Formula	Case	Method	E_vac − EF [eV]
α2-Ti3Al	(10-10) surface, film thickness 19.7 Å	GGA-PBEsol	3.44